We ran HSE06 on RuGe4 in P3121, no. 152 and found that its volume per atom is 17.2 A^3/atom. When Fe3NiSi4 in R3 (at 2.5 GPa) is calculated with LAK, the volume per atom is 11.0 A^3/atom. When BeAl2SiN4 in I-42m, no. 121 is calculated with r2SCAN, the volume per atom is 9.4 A^3/atom. When Cu4NiSn in C2, no. 5 is calculated with MACE-MPA-0 (machine-learned potential), the volume per atom is 13.3 A^3/atom.